Simulation summary

marshite (CuI) by DFT-HSE06 => net moment 0.00 μB per atom
In3Te4Cl (Cm, #8) by r2SCAN+rVV10 => energy of formation -0.57 eV per atom
K3PdCl5 (Pnma) by r2SCAN+rVV10 => density 2.57 g/cm³, energy above competing phases 20 meV/atom, cohesive energy 3.31 eV/atom
RhAsS (Pca21, #29) by DFT-r2SCAN => static permittivity 19.6
intermetallic PdHg4 (Im-3m, #229) by DFT-r2SCAN => phonon-limited resistivity at 300 K along the best direction in r2SCAN 25.85 μΩ cm, ratio of the highest to the lowest resistivity by direction in r2SCAN 1, phonon-limited resistivity at 77 K by Ziman's formula 6.23 μΩ cm, rise of the phonon-limited resistivity with temperature at 300 K in r2SCAN 0.337 % per K, Drude lifetime of the electrons at 300 K in r2SCAN 11.0 fs, plasma energy in r2SCAN 4.14 eV
Heusler GaPd2Sc by r2SCAN+rVV10 => calculated band gap 0.00 eV
CaZn2Sb2 (P-3m1) by r2SCAN+rVV10 => density 5.48 g/cm³, energy above competing phases -40 meV/atom, cohesive energy 2.79 eV/atom
NiAs-type ZrTe by r2SCAN+rVV10 => share of sunlight that a flat surface absorbs 45 %, plasmonic quality −ε1/ε2 at 633 nm 0.00, reflectance at 633 nm 51 %, transmittance of daylight through a film 10 nm thick 28 %, contrast of the reflectance between polarisations at 633 nm 2 points, mean ε2 of the transitions between bands from 800 to 2500 nm 36.4
MgMn2Sb2 (P-3m1) by r2SCAN, averaged at 300 K => mean hole mass 0.80 mₑ
intermetallic SrMgCd2 (Fm-3m, #225) by DFT-r2SCAN => energy of formation -0.24 eV per atom
lead telluride PbTe (R-3m, #166) by DFT-HSE06 => calculated band gap 0.87 eV [experiment: PbTe (phase not stated): band gap 0.29 eV (298 K, direct, at L, optical absorption)]
alpha-PtO2 (P-3m1, #164) by r2SCAN+D4 => calculated least direct gap 2.33 eV